First-principles data

* Y₁₁Ge₁₀ (I4/mmm): DFT (r2SCAN) density 5.76 g/cm³, energy above competing phases 24 meV/atom, cohesive energy 4.97 eV/atom, states at Fermi level 0.38 per eV per atom
* Ba₁₆Y₇AuMo₈O₄₈ (C2/m): r²SCAN+U density 6.33 g/cm³, energy above competing phases 34 meV/atom
* Fe2AlB2 (Cmmm): DFT (r2SCAN) density 5.88 g/cm³, energy above competing phases 5 meV/atom, cohesive energy 5.37 eV/atom, states at Fermi level 0.13 per eV per atom
* Sc2Si2Te3Se2S (P1): r²SCAN+rVV10 density 4.37 g/cm³, energy above competing phases 53 meV/atom, cohesive energy 4.43 eV/atom